Simulation summary

[r2SCAN] lithium thulium tungsten oxide (LiTmW2O8) [P2/c], (111) surface: surface energy = 0.7 J/m2